First-principles data

Q: What does DFT-PBEsol give for orthorhombic GaAlB₂N₄ (Amm2, orthorhombic) (-1.6% biaxial strain in the (001) plane)?
A: The lowest optical-branch frequency at the BZ center (negative for an imaginary mode) is 193.1 cm⁻¹, the Tr(κ_L)/3 at 300 K is 99.87 W/m-K and the average κ_L at 300 K (isotopically pure) is 107.8 W/m-K.